Relaxed structures from a DFT study of Zn on Hf's site near the interface of amorphous HfO2 on amorphous InGaZnO4

They can include metastable forms and reference structures, such as a clean host or a free molecule. Learned potentials proposed many of the starting structures, and made any amorphous part.

A periodic cell (Ga20Hf39In20O160Zn21), relaxed in r2SCAN:
260
Lattice="11 0 0 0 11 0 0 0 26.3517" pbc="T T T"
O 7.857 0.976 0.105
O 6.035 8.438 0.134
In 1.643 9.322 0.143
O 4.384 5.727 0.44
O 4.972 0.215 0.479
O 3.405 8.3 0.643
Ga 0.876 4.316 0.71
In 9.496 2.174 0.879
O 10.377 5.564 0.883
Zn 5.175 2.108 1.022
O 0.205 7.934 1.154
Zn 6.965 7.53 1.641
O 7.593 9.777 1.59
O 7.177 5.451 1.706
In 9.694 9.506 1.839
In 4.812 9.586 1.776
O 0.72 10.311 1.801
In 1.88 1.043 1.907
Zn 7.243 0.615 2.049
O 0.732 2.831 1.984
O 1.849 5.357 1.985
O 3.627 2.186 2.232
Ga 9.002 5.523 2.236
In 3.632 6.628 2.189
O 6.621 2.449 2.327
O 8.764 7.456 2.359
Ga 0.668 6.761 2.497
O 9.225 0.896 2.655
O 9.212 3.682 2.658
O 5.333 7.785 2.798
O 3.188 10.456 2.832
Zn 2.94 3.815 2.918
Zn 6.204 4.232 2.938
O 1.995 7.828 3.15
O 5.834 10.898 3.368
O 4.51 4.903 3.478
Ga 1.593 9.617 3.566
Zn 4.206 0.944 3.724
O 10.462 5.934 3.654
Zn 8.151 2.45 3.847
In 0.091 3.843 3.79
O 10.345 9.297 3.915
O 1.212 0.617 4.083
In 9.112 7.613 4.533
In 10.179 0.38 4.582
O 1.975 4.015 4.603
O 7.641 6.003 4.552
In 5.768 7.195 4.766
Ga 6.818 10.396 4.82
O 6.76 3.281 5.011
O 3.66 6.821 4.973
O 7.275 8.671 4.979
O 8.156 0.683 5.223
O 10.19 2.637 5.201
O 3.72 1.745 5.399
O 2.054 9.444 5.434
In 3.635 4.81 5.573
Ga 7.248 4.814 5.899
In 2.003 0.626 6.088
Zn 5.418 2.169 6.062
Ga 2.984 8.023 6.135
O 5.951 0.101 6.307
O 5.623 5.595 6.339
O 9.906 7.534 6.482
O 10.946 10.756 6.492
O 4.75 8.475 6.715
Zn 0.379 8.817 6.776
Ga 10.626 3.069 6.944
Ga 7.729 0.983 7.078
O 0.064 4.782 7.433
O 8.332 4.899 7.392
O 1.808 7.451 7.414
Ga 4.867 10.151 7.464
O 0.989 1.934 7.609
O 3.258 4.495 7.594
Ga 9.75 6.111 7.591
O 6.46 2.257 7.692
Zn 5.55 6.97 7.734
O 3.129 10.729 7.704
O 9.183 2.176 7.762
Zn 1.729 5.627 8.105
O 8.45 10.601 8.063
In 10.389 0.408 8.444
O 7.196 7.274 8.686
O 0.583 9.555 8.837
In 7.793 3.473 8.924
O 5.744 10.421 9.031
Zn 2.024 2.286 9.16
Ga 4.194 4.537 9.267
O 4.504 6.445 9.26
O 10.251 6.692 9.33
In 7.551 9.199 9.258
Ga 2.368 10.004 9.257
Zn 5.495 1.393 9.437
O 3.934 2.676 9.55
O 6.094 4.48 10.005
O 3.637 8.91 9.996
O 2.391 5.404 10.111
Ga 10.889 8.351 10.075
O 2.148 0.475 10.286
O 7.168 1.964 10.277
O 10.084 0.945 10.414
Ga 3.148 7.146 10.541
O 9.024 3.978 10.577
In 6.325 6.597 10.556
O 9.264 9.051 10.605
Ga 9.631 5.702 10.779
O 1.339 2.764 10.943
O 1.389 7.916 11.069
O 6.478 8.777 11.086
Ga 4.909 9.841 11.107
O 5.056 0.667 11.305
In 8.301 0.648 11.364
Zn 0.644 0.623 11.56
In 3.388 1.841 11.573
Ga 1.706 4.415 11.637
O 8.181 6.441 11.619
Zn 6.75 3.335 11.701
O 0.003 5.224 11.901
O 4.54 6.751 11.875
O 3.499 3.923 12.13
In 9.868 3.229 12.431
In 8.582 8.453 12.557
O 0.281 9.959 12.56
O 4.219 9.411 12.785
O 7.932 2.171 12.886
Ga 4.46 5.233 12.886
Ga 1.06 8.337 12.961
O 8.062 10.504 13.031
O 6.184 4.531 13.131
O 10.788 1.566 13.198
O 2.648 1.021 13.328
O 2.019 6.705 13.442
O 10.393 7.491 13.352
Zn 5.517 8.259 13.49
O 1.189 3.925 13.584
Zn 7.762 5.787 13.689
O 7.215 7.623 13.842
O 9.399 4.603 13.968
Zn 10.294 10.729 13.962
Hf 0.232 5.73 14.116
Zn 3.285 10.33 14.158
Hf 1.442 2.134 14.47
Hf 7.436 0.975 14.628
O 4.265 5.53 14.713
O 1.849 8.866 14.741
O 5.669 2.266 15.067
Hf 2.993 7.148 15.267
O 4.717 8.228 15.329
Hf 5.675 4.246 15.396
O 8.989 10.892 15.389
O 0.684 0.33 15.519
O 7.357 5.197 15.638
O 8.445 2.362 15.726
O 6.111 10.836 15.726
O 2.896 2.639 15.841
O 1.656 5.661 15.823
O 0.102 2.808 15.931
O 10.206 6.027 15.895
O 3.365 10.753 16.053
Hf 9.196 4.278 16.174
Hf 4.54 1.276 16.524
Hf 10.017 1.165 16.586
Hf 1.308 9.747 16.718
Hf 5.862 9.045 16.776
O 7.533 8.034 16.945
O 2.401 7.862 17.137
O 10.803 8.271 17.132
O 5.409 4.293 17.334
Hf 0.595 6.423 17.433
Hf 1.781 3.383 17.473
O 10.885 4.356 17.655
O 10.501 10.612 17.824
O 8.309 4.624 17.936
O 5.096 7.413 17.903
O 5.874 1.475 18.038
Hf 6.755 6.12 18.158
Hf 9.051 8.746 18.166
O 9.328 1.958 18.321
O 3.491 2.3 18.258
O 2.277 10.277 18.339
O 5.11 9.924 18.514
O 1.04 2.013 18.645
O 2.115 5.178 18.551
O 7.962 10.388 18.552
Hf 3.552 8.509 18.999
Hf 5.248 3.221 19.151
O 8.12 7.196 19.235
Hf 9.817 3.75 19.282
O 10.584 6.194 19.303
Hf 6.318 0.246 19.748
Hf 9.68 0.389 19.674
Hf 2.571 0.857 19.664
O 5.834 5.316 19.696
O 1.667 7.814 19.7
O 9.992 9.044 20.007
O 6.849 2.503 20.195
O 4.573 1.256 20.365
Hf 1.387 5.807 20.368
O 8.602 4.742 20.492
O 0.561 0.206 20.581
O 4.268 7.602 20.645
O 2.996 9.938 20.619
O 0.405 4.073 20.685
O 9.683 2.2 20.793
O 4.199 3.816 20.785
O 8.092 0.163 20.923
Hf 9.272 6.618 20.917
Hf 0.847 9.166 21.069
O 2.31 2.038 21.347
O 5.995 9.885 21.434
Hf 4.673 5.713 21.578
Hf 0.417 2.268 21.833
Hf 7.579 3.513 21.776
O 0.151 7.047 21.766
O 7.98 7.791 21.891
O 2.565 5.916 21.959
Hf 4.186 9.19 22.246
Hf 4.146 2.325 22.31
O 6.511 5.163 22.284
Hf 7.897 9.749 22.393
O 2.106 8.655 22.594
O 10.038 9.705 22.566
O 4.081 0.21 22.833
O 8.951 5.518 22.813
O 6.166 2.377 22.911
O 5.095 7.358 23.076
O 4.163 4.269 23.204
O 0.746 0.842 23.341
O 8.672 2.846 23.353
O 0.379 3.384 23.497
Hf 1.511 6.932 23.491
Hf 7.268 6.665 23.551
O 8.323 0.086 24.026
O 7.237 8.694 24.117
Zn 10.268 10.821 24.098
O 3.258 2.104 24.273
Hf 9.673 4.39 24.389
O 3.941 9.247 24.491
O 0.108 5.884 24.575
O 6.081 0.26 24.733
Hf 7.243 2.005 24.651
O 2.996 6.289 24.684
Hf 4.045 0.223 24.862
Hf 1.183 2.036 24.946
O 5.907 5.839 24.901
O 0.735 8.324 24.913
Hf 3.981 4.363 25.164
O 8.532 6.238 25.203
Hf 4.582 7.421 25.307
O 10.678 0.764 25.731
O 5.565 3.077 25.729
O 8.239 3.539 25.733
Hf 7.405 9.919 25.788
O 10.757 3.29 25.929
Hf 10.21 7.233 25.852
O 2.263 3.667 25.999
O 9.253 9.062 26.027
O 2.285 0.396 26.074
Zn 6.865 4.842 26.262

A periodic cell (Ga20Hf39In20O160Zn21, charge +1, net moment 1 μB), relaxed in r2SCAN:
260
Lattice="11 0 0 0 11 0 0 0 26.3517" pbc="T T T"
O 6.117 8.365 0.176
O 5.396 0.062 0.255
In 1.811 9.239 0.269
O 4.454 5.682 0.422
Ga 0.869 4.405 0.711
O 3.547 8.243 0.664
In 9.444 2.248 0.862
O 10.348 5.609 0.875
Zn 5.205 1.99 0.979
O 0.281 7.918 1.138
O 7.615 9.913 1.591
In 1.756 1.065 1.7
Zn 6.985 7.484 1.702
O 7.213 5.451 1.784
In 4.95 9.605 1.769
In 9.715 9.566 1.891
O 0.796 10.227 1.889
O 0.88 2.978 2.025
O 1.887 5.444 1.957
O 3.613 2.122 2.081
O 6.738 2.46 2.071
Zn 7.316 0.66 2.247
In 3.72 6.577 2.215
Ga 9.046 5.56 2.275
O 8.808 7.509 2.315
Ga 0.742 6.823 2.546
O 9.288 0.951 2.678
O 9.274 3.709 2.666
O 3.271 10.486 2.673
Zn 2.917 3.747 2.845
O 5.377 7.789 2.834
Zn 6.237 4.121 2.914
O 2.09 7.874 3.153
O 4.527 4.806 3.431
O 5.829 10.944 3.427
Ga 1.779 9.684 3.543
Zn 4.125 0.968 3.661
O 10.504 5.985 3.662
In 0.141 3.891 3.812
Zn 8.367 2.486 3.973
O 10.264 9.315 3.951
O 1.276 0.631 4.076
In 10.249 0.347 4.613
O 2.023 4.008 4.583
O 7.699 6.02 4.568
In 9.124 7.638 4.561
In 5.808 7.195 4.8
O 6.82 3.272 4.928
Ga 6.831 10.403 4.855
O 3.711 6.777 4.952
O 7.285 8.679 4.998
O 10.193 2.659 5.194
O 8.204 0.666 5.254
O 3.764 1.781 5.362
O 2.227 9.507 5.386
In 3.688 4.757 5.542
Ga 7.288 4.793 5.875
Zn 5.472 2.141 6.029
In 2.065 0.64 6.093
Ga 3.021 8.01 6.08
O 5.975 0.09 6.347
O 5.661 5.555 6.327
O 9.907 7.535 6.515
O 0.025 10.719 6.511
O 4.778 8.441 6.725
Zn 0.392 8.791 6.827
Ga 10.635 3.068 6.957
Ga 7.752 0.961 7.107
O 1.823 7.451 7.344
O 0.08 4.784 7.423
O 8.354 4.867 7.383
Ga 4.881 10.117 7.484
O 1.009 1.937 7.595
O 3.287 4.507 7.578
Ga 9.754 6.1 7.605
O 6.489 2.267 7.668
Zn 5.561 6.923 7.739
O 3.16 10.741 7.727
O 9.211 2.157 7.775
Zn 1.755 5.629 8.065
O 8.48 10.575 8.074
In 10.417 0.389 8.451
O 7.205 7.25 8.696
In 7.8 3.46 8.928
O 0.595 9.524 8.856
O 5.758 10.407 9.052
Zn 2.011 2.28 9.172
Ga 4.192 4.524 9.265
O 4.512 6.428 9.275
O 10.253 6.674 9.346
In 7.565 9.177 9.267
Ga 2.376 10.001 9.262
Zn 5.49 1.389 9.443
O 3.927 2.667 9.55
O 6.096 4.461 10.02
O 3.639 8.893 9.987
O 2.382 5.405 10.107
Ga 10.891 8.331 10.099
O 2.129 0.466 10.293
O 7.173 1.942 10.271
O 10.093 0.919 10.416
O 9.006 3.966 10.599
In 6.325 6.582 10.564
Ga 3.146 7.137 10.551
O 9.265 9.03 10.621
Ga 9.616 5.692 10.791
O 1.329 2.76 10.95
O 1.389 7.904 11.097
O 6.479 8.766 11.1
Ga 4.912 9.841 11.091
O 5.042 0.668 11.306
In 8.312 0.646 11.373
Zn 0.634 0.583 11.581
In 3.369 1.833 11.579
Ga 1.688 4.416 11.635
O 8.169 6.429 11.637
Zn 6.758 3.335 11.699
O 10.983 5.213 11.921
O 4.536 6.739 11.895
O 3.474 3.914 12.142
In 9.857 3.234 12.458
In 8.566 8.441 12.567
O 0.25 9.94 12.597
O 4.197 9.404 12.76
O 7.913 2.167 12.898
Ga 4.457 5.208 12.887
Ga 1.031 8.315 12.979
O 8.103 10.507 13.055
O 10.741 1.541 13.202
O 6.186 4.525 13.153
O 2.608 0.997 13.324
O 10.369 7.467 13.377
Zn 5.483 8.219 13.437
O 1.989 6.668 13.46
O 1.141 3.897 13.597
Zn 7.753 5.797 13.722
O 7.189 7.625 13.852
O 9.366 4.598 14.007
Zn 10.212 10.715 13.972
Hf 0.205 5.71 14.145
Zn 3.256 10.301 14.135
Hf 1.387 2.099 14.461
Hf 7.418 0.994 14.644
O 4.242 5.494 14.717
O 1.83 8.837 14.739
O 5.64 2.265 15.059
Hf 2.975 7.103 15.261
O 4.69 8.195 15.288
Hf 5.673 4.241 15.394
O 8.945 10.906 15.446
O 0.628 0.312 15.554
O 7.331 5.232 15.708
O 6.06 10.839 15.696
O 8.41 2.373 15.77
O 2.849 2.607 15.822
O 0.066 2.801 15.942
O 1.639 5.624 15.864
O 10.197 6.025 15.934
O 3.315 10.717 16.045
Hf 9.177 4.283 16.216
Hf 4.476 1.264 16.484
Hf 9.985 1.167 16.645
Hf 5.827 9.042 16.708
Hf 1.29 9.719 16.69
O 7.532 8.111 16.912
O 2.408 7.845 17.12
O 10.798 8.264 17.171
O 5.348 4.292 17.325
Hf 1.726 3.36 17.443
Hf 0.597 6.41 17.479
O 10.848 4.341 17.68
O 5.095 7.405 17.881
O 10.39 10.596 17.897
O 5.797 1.484 17.999
O 8.286 4.623 17.988
Hf 6.74 6.096 18.14
Hf 9.023 8.783 18.148
O 3.42 2.291 18.238
O 9.292 1.983 18.382
O 5.052 9.933 18.446
O 2.186 10.242 18.35
O 0.987 1.943 18.586
O 2.086 5.12 18.575
O 7.909 10.412 18.633
Hf 3.569 8.471 18.945
Hf 5.15 3.24 19.123
O 8.099 7.196 19.187
Hf 9.792 3.803 19.347
O 10.572 6.111 19.367
Hf 2.486 0.868 19.635
O 1.669 7.706 19.594
Hf 6.222 0.282 19.679
Hf 9.547 0.422 19.723
O 5.812 5.289 19.685
O 6.779 2.5 20.11
O 9.954 8.899 20.054
O 4.481 1.293 20.332
Hf 1.36 5.7 20.402
O 0.408 0.148 20.645
O 8.609 4.811 20.585
O 4.211 7.578 20.628
O 2.925 9.904 20.571
O 0.407 3.979 20.724
O 4.075 3.859 20.756
O 9.572 2.219 20.865
Hf 9.228 6.776 20.915
Hf 0.907 9.068 20.874
O 7.946 0.175 21.015
O 5.774 9.891 21.304
O 2.196 1.96 21.367
Hf 4.66 5.721 21.577
Hf 7.503 3.491 21.691
O 0.156 7.129 21.747
O 7.794 7.901 21.849
Hf 0.313 2.163 21.937
O 2.518 5.974 22.005
Hf 4.051 9.189 22.24
Hf 4.05 2.353 22.276
O 6.512 5.18 22.261
Hf 7.414 9.825 22.445
O 2.021 8.737 22.584
O 9.645 9.723 22.578
O 4.028 0.214 22.804
O 6.075 2.416 22.811
O 8.994 5.757 22.866
O 5.105 7.408 23.053
O 4.122 4.31 23.189
O 8.579 2.958 23.346
O 0.539 0.87 23.548
O 0.344 3.446 23.498
Hf 7.269 6.706 23.524
Hf 1.497 7.005 23.492
O 9.255 10.559 23.542
O 6.484 0.135 24.201
O 3.212 2.111 24.243
O 7.328 8.684 24.218
Hf 9.655 4.465 24.39
O 4.051 9.278 24.477
Hf 7.132 2.153 24.626
O 0.088 6.034 24.615
O 2.982 6.395 24.703
Hf 4.194 0.259 24.803
O 5.904 5.813 24.849
O 0.655 8.585 24.927
Hf 1.196 2.139 24.96
Zn 10.748 10.517 24.954
Hf 4.001 4.384 25.159
O 8.492 6.302 25.286
Hf 4.633 7.43 25.308
O 5.446 2.874 25.59
O 8.172 3.639 25.725
Hf 7.324 9.983 25.839
O 10.714 3.413 25.905
Hf 10.168 7.303 25.907
O 2.527 0.235 26.029
O 8.134 0.967 26.011
O 2.252 3.77 25.968
O 9.332 9.269 26.054
O 0.076 0.984 26.314
Zn 6.99 5.092 26.28

A periodic cell (Ga20Hf39In20O160Zn21, charge +1, net moment 1 μB), relaxed in r2SCAN:
260
Lattice="11 0 0 0 11 0 0 0 26.3517" pbc="T T T"
O 7.94 0.973 0.096
O 6.048 8.443 0.141
In 1.654 9.272 0.16
O 4.408 5.691 0.425
O 4.996 0.203 0.494
O 3.414 8.272 0.636
Ga 0.822 4.275 0.713
O 10.297 5.467 0.812
Zn 5.144 2.107 0.999
In 9.258 2.421 1.027
O 0.209 7.864 1.15
Zn 6.931 7.487 1.615
O 7.596 9.827 1.595
O 7.16 5.439 1.708
In 9.706 9.485 1.829
In 4.803 9.586 1.763
O 0.745 10.254 1.843
In 1.825 1.053 1.923
Zn 7.223 0.633 2.032
O 0.712 2.866 2.042
O 1.83 5.361 1.964
O 3.599 2.191 2.215
O 6.707 2.487 2.184
Ga 8.989 5.57 2.234
In 3.656 6.595 2.164
O 8.729 7.478 2.33
Ga 0.719 6.776 2.539
O 9.165 0.976 2.711
O 9.171 3.755 2.751
O 5.327 7.79 2.793
O 3.208 10.475 2.84
Zn 2.917 3.82 2.915
Zn 6.223 4.199 2.974
O 2.045 7.842 3.148
O 5.863 10.969 3.361
O 4.513 4.886 3.472
O 10.457 5.978 3.636
Ga 1.653 9.626 3.574
Zn 4.191 0.968 3.713
In 0.088 3.889 3.835
O 10.274 9.3 3.91
Zn 8.226 2.438 3.988
O 1.201 0.616 4.088
O 7.63 6.017 4.548
In 9.079 7.632 4.546
In 10.175 0.352 4.596
O 1.973 4.041 4.611
In 5.747 7.203 4.77
Ga 6.81 10.417 4.829
O 6.738 3.292 4.975
O 3.653 6.813 4.982
O 7.243 8.686 4.97
O 10.155 2.655 5.208
O 8.16 0.676 5.268
O 3.707 1.764 5.39
O 2.062 9.447 5.436
In 3.639 4.806 5.584
Ga 7.24 4.819 5.892
In 2.001 0.628 6.099
Zn 5.399 2.161 6.078
Ga 2.978 8.016 6.145
O 5.928 0.103 6.312
O 5.62 5.592 6.339
O 9.89 7.536 6.485
O 10.949 10.748 6.499
O 4.745 8.466 6.725
Zn 0.369 8.808 6.8
Ga 10.605 3.071 6.961
Ga 7.719 0.972 7.115
O 0.054 4.786 7.427
O 8.33 4.884 7.377
O 1.795 7.449 7.414
Ga 4.859 10.141 7.476
O 0.979 1.938 7.605
O 3.253 4.498 7.602
Ga 9.736 6.114 7.597
O 6.453 2.262 7.689
Zn 5.551 6.961 7.743
O 3.125 10.73 7.709
O 9.173 2.17 7.779
Zn 1.719 5.624 8.114
O 8.451 10.588 8.076
In 10.389 0.404 8.454
O 7.204 7.257 8.686
O 0.576 9.552 8.841
In 7.786 3.479 8.931
O 5.747 10.423 9.036
Zn 2.016 2.287 9.158
Ga 4.186 4.536 9.278
O 4.508 6.442 9.272
O 10.249 6.691 9.332
In 7.558 9.181 9.266
Ga 2.36 10.003 9.262
Zn 5.49 1.398 9.439
O 3.93 2.67 9.543
O 6.091 4.474 10.009
O 3.637 8.91 9.986
O 2.387 5.41 10.11
Ga 10.888 8.348 10.085
O 2.139 0.477 10.285
O 7.164 1.957 10.274
O 10.083 0.95 10.418
Ga 3.148 7.149 10.545
O 9.02 3.98 10.577
In 6.329 6.588 10.565
O 9.264 9.05 10.613
Ga 9.629 5.703 10.783
O 1.343 2.768 10.94
O 1.394 7.923 11.071
O 6.473 8.768 11.082
Ga 4.915 9.842 11.079
O 5.049 0.669 11.296
In 8.302 0.646 11.366
Zn 0.641 0.622 11.565
In 3.379 1.845 11.571
Ga 1.707 4.42 11.639
O 8.183 6.446 11.625
Zn 6.75 3.334 11.706
O 0.002 5.223 11.902
O 4.541 6.765 11.889
O 3.511 3.932 12.108
In 9.866 3.229 12.432
In 8.595 8.458 12.572
O 0.27 9.956 12.558
O 4.241 9.442 12.776
O 7.935 2.173 12.881
Ga 4.462 5.235 12.888
Ga 1.062 8.341 12.964
O 8.046 10.504 13.031
O 6.187 4.537 13.13
O 10.794 1.57 13.197
O 2.653 1.019 13.326
O 2.022 6.707 13.438
O 10.398 7.491 13.355
Zn 5.522 8.261 13.462
O 1.205 3.93 13.578
Zn 7.765 5.791 13.693
O 7.214 7.628 13.841
O 9.403 4.605 13.97
Zn 10.309 10.733 13.972
Hf 0.236 5.73 14.117
Zn 3.29 10.333 14.161
Hf 1.45 2.14 14.466
Hf 7.442 0.976 14.627
O 4.264 5.524 14.714
O 1.861 8.873 14.73
O 5.675 2.267 15.065
Hf 2.999 7.146 15.259
O 4.726 8.229 15.298
Hf 5.681 4.245 15.394
O 8.996 10.895 15.388
O 0.693 0.331 15.519
O 7.359 5.206 15.642
O 8.453 2.365 15.722
O 6.117 10.842 15.728
O 2.904 2.635 15.839
O 1.661 5.663 15.819
O 0.111 2.811 15.925
O 10.211 6.031 15.894
O 3.38 10.745 16.06
Hf 9.2 4.282 16.171
Hf 4.546 1.279 16.526
Hf 10.024 1.171 16.583
Hf 1.317 9.748 16.715
Hf 5.859 9.05 16.759
O 7.535 8.056 16.932
O 2.411 7.868 17.126
O 10.813 8.276 17.125
O 5.413 4.291 17.331
Hf 0.605 6.426 17.429
Hf 1.787 3.38 17.468
O 10.893 4.356 17.647
O 10.497 10.615 17.827
O 8.314 4.635 17.933
O 5.093 7.416 17.881
O 5.879 1.478 18.044
Hf 6.76 6.123 18.144
Hf 9.057 8.764 18.146
O 9.338 1.976 18.315
O 3.495 2.299 18.259
O 2.274 10.276 18.344
O 2.124 5.17 18.544
O 5.125 9.924 18.516
O 1.044 2.006 18.638
O 7.975 10.408 18.565
Hf 3.564 8.51 18.987
Hf 5.252 3.228 19.15
O 8.124 7.207 19.215
Hf 9.823 3.775 19.28
O 10.596 6.178 19.298
Hf 6.323 0.253 19.748
Hf 9.674 0.415 19.664
Hf 2.567 0.868 19.664
O 5.833 5.326 19.684
O 1.683 7.794 19.681
O 10.008 8.986 19.99
O 6.856 2.521 20.197
O 4.575 1.268 20.371
Hf 1.397 5.787 20.362
O 8.605 4.776 20.484
O 0.544 0.202 20.578
O 4.28 7.612 20.638
O 2.998 9.938 20.614
O 0.41 4.067 20.689
O 9.668 2.224 20.79
O 4.188 3.828 20.776
O 8.105 0.162 20.936
Hf 9.28 6.654 20.89
Hf 0.864 9.155 21.024
O 2.296 2.033 21.358
O 5.997 9.901 21.451
Hf 4.678 5.722 21.561
Hf 0.396 2.263 21.848
Hf 7.606 3.531 21.769
O 0.163 7.035 21.758
O 7.99 7.805 21.899
O 2.568 5.933 21.962
Hf 4.184 9.209 22.239
Hf 4.144 2.33 22.295
O 6.511 5.174 22.268
Hf 7.886 9.771 22.414
O 10.063 9.586 22.501
O 2.099 8.672 22.595
O 4.064 0.227 22.838
O 8.953 5.488 22.821
O 6.18 2.399 22.9
O 5.083 7.368 23.073
O 4.152 4.27 23.196
O 0.656 0.852 23.348
O 8.696 2.845 23.356
O 0.4 3.403 23.515
Hf 7.274 6.66 23.538
Hf 1.512 6.946 23.464
O 8.472 0.035 24.036
O 7.227 8.691 24.124
Zn 10.438 10.499 24.15
O 3.256 2.114 24.3
Hf 9.678 4.391 24.4
O 3.96 9.262 24.5
O 6.128 0.259 24.637
Hf 7.272 1.972 24.602
O 0.122 5.897 24.587
O 2.982 6.314 24.691
Hf 4.112 0.229 24.861
Hf 1.204 2.017 24.914
O 5.909 5.846 24.881
O 0.652 8.421 24.873
Hf 3.944 4.349 25.146
O 8.53 6.261 25.185
Hf 4.596 7.419 25.277
O 5.542 3.074 25.708
O 8.199 3.567 25.735
O 10.923 0.498 25.82
Hf 10.188 7.216 25.845
Hf 7.4 9.94 25.751
O 10.693 3.094 25.951
O 2.194 3.69 25.973
O 2.256 0.372 26.082
O 9.241 9.056 26.055
Zn 6.755 4.805 26.279
